Computed values

| crystal | space group | functional | remark | result |
|---|---|---|---|---|
| rhombohedral La<sub>4</sub>ZrN<sub>4</sub> | R-3m | r²SCAN | - | Wulff shape elongation 1; Wulff shape flatness 1.164; area fraction of the dominant facet family in the Wulff shape 49 %; weighted surface energy γ̄ (Wulff shape) 0.69 J/m2; energy of formation for a particle 5 nanometres in size -1.302 eV per atom; degree of sphericity of the equilibrium crystal habit 0.87 |
| monoclinic Cd<sub>2</sub>Pb<sub>2</sub>As<sub>3</sub>N | C2 | r2SCAN+rVV10 | with most of the surface rearranged | Wulff shape elongation 1.04; Wulff shape flatness 1.169; area fraction of the dominant facet family in the Wulff shape 22 %; weighted surface energy γ̄ (Wulff shape) 0.49 J/m2; energy of formation for a particle 5 nanometres in size 0.257 eV per atom; degree of sphericity of the equilibrium crystal habit 0.94 |
| LiPmSb2 | P4/nmm | r2SCAN+rVV10 | - | Wulff shape elongation 1; Wulff shape flatness 1.01; area fraction of the dominant facet family in the Wulff shape 30 %; weighted surface energy γ̄ (Wulff shape) 0.92 J/m2; energy of formation for a particle 5 nanometres in size -0.820 eV per atom; degree of sphericity of the equilibrium crystal habit 0.96 |
| trigonal Rh<sub>3</sub>Cu<sub>2</sub>Sb | P-3m1 | r²SCAN | - | Wulff shape elongation 1; Wulff shape flatness 1.013; area fraction of the dominant facet family in the Wulff shape 38 %; weighted surface energy γ̄ (Wulff shape) 1.76 J/m2; energy of formation for a particle 5 nanometres in size -0.015 eV per atom; degree of sphericity of the equilibrium crystal habit 0.94 |
| MgMoN2 | P63/mmc | r²SCAN | - | Wulff shape elongation 1; Wulff shape flatness 1.01; area fraction of the dominant facet family in the Wulff shape 37 %; weighted surface energy γ̄ (Wulff shape) 2.70 J/m2; energy of formation for a particle 5 nanometres in size -0.861 eV per atom; degree of sphericity of the equilibrium crystal habit 0.95 |
| tetragonal CaTi<sub>4</sub>Rh<sub>5</sub> | P4/mmm | r²SCAN | - | Wulff shape elongation 1; Wulff shape flatness 1.84; area fraction of the dominant facet family in the Wulff shape 42.8 %; weighted surface energy γ̄ (Wulff shape) 1.30 J/m2; energy of formation for a particle 5 nanometres in size -0.581 eV per atom; degree of sphericity of the equilibrium crystal habit 0.85 |
| CdGeP<sub>2</sub> chalcopyrite | - | r2SCAN+rVV10 | - | Wulff shape elongation 1; Wulff shape flatness 1.01; area fraction of the dominant facet family in the Wulff shape 36 %; weighted surface energy γ̄ (Wulff shape) 0.90 J/m2; energy of formation for a particle 5 nanometres in size 0.000 eV per atom; degree of sphericity of the equilibrium crystal habit 0.96 |
| alpha-Mn<sub>2</sub>SiO<sub>4</sub> | - | r2SCAN+U+rVV10 | - | Wulff shape elongation 1.04; Wulff shape flatness 1.22; area fraction of the dominant facet family in the Wulff shape 20 %; weighted surface energy γ̄ (Wulff shape) 1.24 J/m2; energy of formation for a particle 5 nanometres in size -2.403 eV per atom; degree of sphericity of the equilibrium crystal habit 0.94 |
| monoclinic Ba<sub>5</sub>Ir<sub>2</sub> | C2/c | r²SCAN | with most of the surface rearranged | Wulff shape elongation 1.14; Wulff shape flatness 1.347; energy of formation for a particle 5 nanometres in size -0.061 eV per atom |
| orthorhombic CaMgAl | Imma | r2SCAN+rVV10 | - | Wulff shape elongation 1.01; Wulff shape flatness 1.06; weighted surface energy γ̄ (Wulff shape) 0.932 J/m2; energy of formation for a particle 5 nanometres in size -0.041 eV per atom; degree of sphericity of the equilibrium crystal habit 0.97 |
| trigonal Sr<sub>4</sub>Ta<sub>2</sub>O<sub>9</sub> | P-3c1 | r²SCAN | - | Wulff shape elongation 1; Wulff shape flatness 1.39; area fraction of the dominant facet family in the Wulff shape 44 %; weighted surface energy γ̄ (Wulff shape) 0.82 J/m2; energy of formation for a particle 5 nanometres in size -3.135 eV per atom; area fraction of {0001} facets in the Wulff shape 33.8 % |
| orthorhombic ZrGe<sub>3</sub> | Cmcm | r2SCAN+rVV10 | - | Wulff shape elongation 1.02; Wulff shape flatness 1.12; area fraction of the dominant facet family in the Wulff shape 44 %; weighted surface energy γ̄ (Wulff shape) 1.185 J/m2; energy of formation for a particle 5 nanometres in size -0.235 eV per atom; degree of sphericity of the equilibrium crystal habit 0.94 |